[a collision-limit estimate on CCSD(T)//PBE0-D3(BJ) with Lindemann falloff] gas-phase reaction CH2CNCCH → CHCNC + CH2 (remark: not checked against measurements; the products need a change of spin): log k upper limit (base 10, k in s⁻¹) at 300 °C and 100 Pa N2 = -17.5
[transition-state theory on ωB97M-V//PBE0-D3(BJ) with Lindemann falloff] gas-phase reaction Nb((CH3)3CN)(N(CH3)2)3 → Nb((CH3)3CN)(CH3NCH2)(N(CH3)2) + HN(CH3)2 (remark: this method missed its lab check on main-group rates; the saddle lies below the separated products): log k upper limit (base 10, k in s⁻¹) at 300 °C and 100 Pa N2 = -1.6